C₄H₁₂N₁₀O₈ (No. 2)
functional: r2SCAN+rVV10
formation enthalpy: -0.35 eV per atom

SnAs₄Se₇ (No. 164)
functional: r2SCAN+rVV10
formation enthalpy: -0.14 eV per atom

ZnRh₂Co (No. 123)
functional: DFT (r2SCAN)
Vzz(Co): -1.70 ×10²¹ V/m²
cobalt electric field gradient (EFG) asymmetry parameter: 0.00
size of the Co NMR quadrupolar coupling CQ: 17.3 MHz
highest ν_NQR(Co): 3.70 MHz
Vzz(Rh): -1.25 ×10²¹ V/m²
rhodium electric field gradient (EFG) asymmetry parameter: 0.00

MnUF₆·3H₂O (No. 15)
functional: r2SCAN+U
elastic stiffness constant C44: 19.4 GPa
elastic stiffness constant C55: 33.4 GPa
elastic stiffness constant C66: 25.6 GPa
elastic stiffness constant C15: -0.5 GPa
elastic stiffness constant C25: 4.6 GPa
elastic stiffness constant C35: 2.6 GPa

Tm(NO3)3 (P21/c)
functional: r2SCAN+rVV10
elastic stiffness constant C44: 10.4 GPa
elastic stiffness constant C55: 10.7 GPa
elastic stiffness constant C66: 19.4 GPa
elastic stiffness constant C15: -5.5 GPa
elastic stiffness constant C25: -3.2 GPa
elastic stiffness constant C35: -6.1 GPa

CuCrP₂O₈ (No. 11)
functional: r2SCAN+U
elastic stiffness constant C44: 67.5 GPa
elastic stiffness constant C55: 59.8 GPa
elastic stiffness constant C66: 49.0 GPa
elastic stiffness constant C15: 5.5 GPa
elastic stiffness constant C25: 7.0 GPa
elastic stiffness constant C35: 4.1 GPa

Rh₂FeCr (No. 47)
functional: DFT (r2SCAN)
bulk resistivity times mean free path along the axis where the product is largest: 14.5 ×10⁻¹⁶ Ω m²

Pu₃K₄SbS₈ (No. 166)
functional: r2SCAN+rVV10
electron band mass: 11.00 m0

Zn₅NiHf (No. 123)
functional: DFT (r2SCAN)
size of the Ni NMR quadrupolar coupling CQ: 1.36 MHz
highest ν_NQR(Ni): 0.682 MHz

PtIr₂Rh₆ (No. 12)
functional: DFT (r2SCAN)
spectral reflectance R(λ) at 450 nm: 77 %
spectral reflectance R(λ) at 550 nm: 81 %
spectral reflectance R(λ) at 633 nm: 81 %
spectral reflectance R(λ) at 650 nm: 81 %

Tl3Zn2PdF9 (P-3m1)
functional: DFT (r2SCAN)
hull distance: 6 meV per atom
cohesive energy: 3.53 eV per atom
mass density: 7.73 g/cm³
ΔEf with SOC: -2.079 eV per atom

MgCoPd6 (P4/mmm)
functional: DFT (r2SCAN)
spectral reflectance R(λ) at 450 nm: 62 %
spectral reflectance R(λ) at 550 nm: 62 %
spectral reflectance R(λ) at 633 nm: 66 %
spectral reflectance R(λ) at 650 nm: 66 %

Sc2Pd5Sn (Pbam)
functional: DFT (r2SCAN)
spectral reflectance R(λ) at 450 nm: 52 %
spectral reflectance R(λ) at 550 nm: 52 %
spectral reflectance R(λ) at 633 nm: 52 %
spectral reflectance R(λ) at 650 nm: 52 %

Ru₃ZrHf₂ (No. 123)
functional: DFT (r2SCAN)
shear modulus G: 102 GPa
modulus of elasticity: 261 GPa
lateral contraction ratio ν: 0.29
mass density: 12.2 g/cm³
bulk modulus: 204 GPa
Ranganathan–Ostoja-Starzewski anisotropy index: 0.38

Th₃Ge₂ (No. 127)
functional: DFT (r2SCAN)
bulk resistivity times mean free path along the axis where the product is largest: 24.0 ×10⁻¹⁶ Ω m²

Zn₂Te₂O₇ (No. 1)
functional: hybrid DFT (HSE06)
theoretical Eg (direct): 3.30 eV
theoretical band-gap energy (incl. SOC): 3.17 eV
theoretical direct band gap with SOC: 3.30 eV